Calculated properties

fluorinated bixbyite Y$_{2}$O$_{3}$(111) slab with 3.1 bridge-site F atoms per nm² of surface, surface F atom (bonded to 3 Y; 0.3 Å above the adsorbate-free surface's top heavy atom) beside reacted SiMe3Cl (split into C3H9Si (on O) and Cl (on Y)), surface concentration Γ = 0.52 nm⁻²
functional: PBEsol ΔSCF on r2SCAN+rVV10 geometries
remark: its lab check passed, but had no case like this; other products may be lower
F 1s binding energy (referenced to the vacuum level of the adsorbate-free surface, calibrated to one measured line): 688.37 eV

bare anatase TiO2(101), F atom (bonded to 2 Ti of the surface) of reacted NF3 (split into NO (with O from the slab, with no bond to the surface) and 3 × F (on Ti)), coverage 0.86 per nm²
functional: r2SCAN ΔSCF on r2SCAN+rVV10 geometries
remark: its lab check passed, but had no case like this; other products may be lower
F 1s binding energy (referenced to the vacuum level of the adsorbate-free surface, calibrated to one measured line): 690.53 eV

fluorinated monoclinic HfO2(-111), with 18.3 F per nm², surface F atom (bonded to Hf; 0.5 Å below the adsorbate-free surface's top heavy atom) beside intact adsorbed SiHMe3, coverage 0.76 per nm²
functional: PBEsol ΔSCF on r2SCAN+rVV10 geometries
remark: its lab check passed, but had no case like this; the surface is metastable, as it has a lower form; a bond of the surface opens
F 1s binding energy (referenced to the vacuum level of the adsorbate-free surface, calibrated to one measured line): 691.10 eV

clean (111) surface of Cu$_{2}$O, F atom (bonded to Cu of the surface; one of 2 alike) of reacted NF3 (split into NO (with O from the slab, with no bond to the surface) and 3 × F (on Cu)), surface concentration Γ = 0.81 nm⁻²
functional: HSE06 ΔSCF on r2SCAN+rVV10 geometries
remark: its lab check passed, but had no case like this; another termination may be more stable; the surface is metastable, as it has a lower form; includes a rearrangement of the slab; other products may be lower; less sure, as electrons probably drifted into a level that the hole pulls down
F 1s binding energy (referenced to the vacuum level of the adsorbate-free surface, calibrated to one measured line): 687.88 eV

uncovered (111) face of CoSi$_{2}$ with a terminal silicon–cobalt–silicon trilayer, F atom (bonded to Mo, and to Si of the surface; one of 3 alike) of intact adsorbed MoF6, surface concentration Γ = 0.91 nm⁻²
functional: PBEsol ΔSCF on r2SCAN+rVV10 geometries
remark: its lab check passed, but had no case like this; partly dissociated, with a bond stretched by over 18%; at best metastable, as a reacted form is lower
F 1s BE (vs. E$_{F}$, one-point calibration to experiment): 685.75 eV

SiO$_{2}$/GaN stack with interfaces on the polar GaN faces, added F atom (bonded to 1 Ga at 1.76 Å; 0.9 Å into the amorphous SiO2 from the interface at the Ga face (0001) of GaN) at a Ga dangling bond (backed by three N) with added F (charge 0; at the interface at the Ga face (0001) of GaN) in a stack
functional: HSE06 ΔSCF
remark: atoms' shifts narrowly missed their lab check; one small model of the interface
F 1s line position on the binding-energy scale (GaN VBM at zero, calibrated to one measured line): 681.19 eV

clean hexagonal La$_{2}$O$_{3}$(0001), F atom (in F4S; bonded to S; F-S 1.63 Å) of reacted SF6 (split into F4S (on La) and 2 × F (on La)), surface concentration Γ = 0.83 nm⁻²
functional: HSE06 ΔSCF on r2SCAN+rVV10 geometries
remark: its lab check passed, but had no case like this; other products may be lower; a little less sure, as it converged slowly
F 1s binding energy (referenced to the vacuum level of the adsorbate-free surface, calibrated to one measured line): 691.75 eV

bare β-Ga2O3(010), F atom (bonded to Ga of the surface) of reacted hexafluorobutadiene (split into F (on Ga) and C4F5 (on Ga and O)), coverage 0.73 per nm²
functional: PBEsol ΔSCF on r2SCAN+rVV10 geometries
remark: its lab check passed, but had no case like this; the surface is metastable, as it has a lower form; other products may be lower
F 1s binding energy (referenced to the vacuum level of the adsorbate-free surface, calibrated to one measured line): 689.88 eV

HfO$_{2}$ on Si(001) with a nitrided SiO$_{2}$ interfacial layer, added F atom (bonded to 1 Si at 1.60 Å; 0.9 Å into the amorphous SiO2 from the Si/SiO2 interface at the channel's lower face) at a Si dangling bond (backed by two Si and one O) with added F (charge 0; 0.2 Å into the amorphous SiO2 from the Si/SiO2 interface at the channel's lower face) in a stack
functional: HSE06 ΔSCF
remark: atoms' shifts narrowly missed their lab check; one small model of the interface
F 1s peak position in binding energy (zero at the Si VBM, one-point experimental calibration): 685.35 eV

Si(001)–SiO$_{2}$ interface, added F atom (bonded to 2 Si at 1.68 to 1.77 Å with an angle of 167°; 0.3 Å into the amorphous SiO2 from the interface) at a regular Si-Si bond with added F (charge +1; 0.2 Å into the amorphous SiO2 from the interface) in a stack
functional: HSE06 ΔSCF
remark: atoms' shifts narrowly missed their lab check; one small model of the interface
F 1s peak position in binding energy (zero at the Si VBM, one-point experimental calibration): 688.65 eV

chlorine-passivated Si(100)-2×1 surface with a single Cl on every dimer atom, F atom (in F5Ta; bonded to Ta; F-Ta 1.87 Å; one of 3 alike) of reacted TaF5 (turned into ClF5Ta (with Cl from the slab, on Si)), surface concentration Γ = 0.85 nm⁻²
functional: HSE06 ΔSCF on r2SCAN+rVV10 geometries
remark: its lab check passed, but had no case like this; other products may be lower
F 1s binding energy (referenced to the vacuum level of the adsorbate-free surface, calibrated to one measured line): 690.71 eV

hydroxylated monoclinic ZrO2(-111), with 4.5 bridging OH per nm², F atom (bonded to B) of intact adsorbed BF3, coverage 0.75 per nm²
functional: HSE06 ΔSCF on r2SCAN+rVV10 geometries
remark: its lab check passed, but had no case like this; a bond of the surface opens
F 1s binding energy (referenced to the vacuum level of the adsorbate-free surface, calibrated to one measured line): 691.29 eV

amorphous HfO2 on monolayer WSe2, added F atom (bonded to 3 W at 2.17 to 2.22 Å; 2.3 Å into the monolayer WSe2 from the interface) at a Se vacancy with added 2 F (charge 0; 1.3 Å into the monolayer WSe2 from the interface) in a stack
functional: HSE06 ΔSCF on HSE06+D3(BJ) geometries
remark: atoms' shifts narrowly missed their lab check; one small model of the interface
F 1s binding energy referenced to the valence band maximum of monolayer WSe$_{2}$, single-line calibrated: 685.48 eV

bare α-Al2O3(0001), F atom (bonded to Al of the surface) of reacted SF4 (split into F3S (on O) and F (on Al)), coverage 0.73 per nm²
functional: PBEsol ΔSCF on r2SCAN+rVV10 geometries
remark: its lab check passed, but had no case like this; other products may be lower
F 1s binding energy (referenced to the vacuum level of the adsorbate-free surface, calibrated to one measured line): 689.53 eV

amorphous Si$_{2}$N$_{2}$O terminated with 1.7 NH$_{2}$, 3.4 OH and 3.4 NH per nm², F atom (in C2HF3O2; bonded to C; one of 3 alike) of reacted CF3COOH (inserted into a surface Si-N bond), surface concentration Γ = 0.85 nm⁻²
functional: HSE06 ΔSCF on r2SCAN+rVV10 geometries
remark: its lab check passed, but had no case like this; one small patch, and a learned potential made the glass; the surface is metastable, as it has a lower form; other products may be lower
F 1s binding energy (referenced to the vacuum level of the adsorbate-free surface, calibrated to one measured line): 693.16 eV

bare Ta(110), F atom (bonded to 3 Ta of the surface) of reacted HF (split into F (on Ta) and H (on Ta)), coverage 0.81 per nm²
functional: r2SCAN ΔSCF on r2SCAN+rVV10 geometries
remark: its lab check passed, but had no case like this; other products may be lower
F 1s BE (vs. E$_{F}$, one-point calibration to experiment): 685.34 eV

hydroxylated wurtzite ZnO(10$\bar{1}$0) with 3.0 terminal OH, 3.0 bridging OH and 3.0 H$_{2}$O per nm², F atom (in C5HF6O2; bonded to C; one of 6 alike) of reacted hexafluoroacetylacetone (enol) (split into C5HF6O2 (on Zn) and H (on O)), surface concentration Γ = 0.75 nm⁻²
functional: HSE06 ΔSCF on r2SCAN+rVV10 geometries
remark: its lab check passed, but had no case like this; other products may be lower
F 1s binding energy (referenced to the vacuum level of the adsorbate-free surface, calibrated to one measured line): 693.24 eV

polar-face SiO$_{2}$/4H-SiC interface model 4, added F atom (bonded to 1 Si at 1.64 Å; 1.7 Å into the amorphous SiO2 from the interface at the Si face (0001) of 4H-SiC) at a regular C-C bond with added F (charge -1; 0.2 Å into the 4H-SiC from the interface at the Si face (0001) of 4H-SiC) in a stack
functional: r2SCAN ΔSCF on HSE06 geometries
remark: atoms' shifts narrowly missed their lab check; one small model of the interface; the passivant doesn't stay bonded at the defect
F 1s XPS peak position in binding energy (4H-SiC VBM at zero, calibrated to one measured peak): 683.22 eV

amorphous Al2O3 on amorphous In3GaZn2O8, added F atom (bonded to 2 Al at 1.78 to 1.87 Å with an angle of 132°; 1.8 Å into the amorphous Al2O3 from the interface) at an O vacancy with added F (charge +1; 1.8 Å into the amorphous Al2O3 from the interface) in a stack
functional: HSE06 ΔSCF
remark: atoms' shifts narrowly missed their lab check; one small model of the interface; includes a wider rearrangement of the stack
core-level F 1s binding energy (on a scale that puts the mean O 1s line of the amorphous Al2O3 at 531 eV, calibrated to one measured line of each element): 687.00 eV

AlN(0001), with three F for every four top Al atoms, surface F atom (bonded to Al; accepting an H bond from S; level with the adsorbate-free surface's top heavy atom; one of 5 alike) beside intact adsorbed EtSH, coverage 1.00 per nm²
functional: PBEsol ΔSCF on r2SCAN+rVV10 geometries
remark: its lab check passed, but had no case like this; the slab has an unscreened polarization field; the slab's own field lowers the top's lines by roughly 0.55 eV against the substrate's; a bond of the surface opens
F 1s binding energy (referenced to the vacuum level of the adsorbate-free surface, calibrated to one measured line): 690.50 eV

TiN(111) with NH adsorbed at 100% of the lattice positions that the next N atoms would occupy, F atom (in F5W; bonded to W) of the adsorbed product of the step N-H* + WF6 → N-WF5* + HF, surface concentration Γ = 1.08 nm⁻²
functional: RPBE ΔSCF on r2SCAN+rVV10 geometries
remark: its lab check passed, but had no case like this; an idealized termination; the product may have lower forms; a charge-transfer final state, so the main line may lie higher
F 1s BE (vs. E$_{F}$, one-point calibration to experiment): 683.66 eV

amorphous HfO2 on monolayer MoS2, added F atom (bonded to 2 Hf at 2.07 to 2.18 Å with an angle of 100°; 1.0 Å into the amorphous HfO2 from the interface) at an O vacancy with added F (charge +1; 1.0 Å into the amorphous HfO2 from the interface) in a stack
functional: HSE06 ΔSCF on HSE06+D3(BJ) geometries
remark: atoms' shifts narrowly missed their lab check; one small model of the interface
F 1s binding energy referenced to the valence band maximum of monolayer MoS$_{2}$, single-line calibrated: 683.69 eV

clean Ti(0001), F atom (in C5HF4O2; bonded to C; one of 4 alike) of reacted hexafluoroacetylacetone (enol) (split into C5HF4O2 (on Ti), 2 × F (on Ti) and H (on Ti)), surface concentration Γ = 0.84 nm⁻²
functional: r2SCAN ΔSCF on r2SCAN+rVV10 geometries
remark: its lab check passed, but had no case like this; other products may be lower
F 1s BE (vs. E$_{F}$, one-point calibration to experiment): 687.94 eV

bare β-Si$_{3}$N$_{4}$ (0001) surface, F atom (bonded to C, and to Si of the surface) of intact adsorbed octafluorocyclobutane, surface concentration Γ = 0.67 nm⁻²
functional: r2SCAN ΔSCF on r2SCAN+rVV10 geometries
remark: its lab check passed, but had no case like this; the surface is metastable, as it has a lower form; at best metastable, as a reacted form is lower
F 1s binding energy (referenced to the vacuum level of the adsorbate-free surface, calibrated to one measured line): 694.83 eV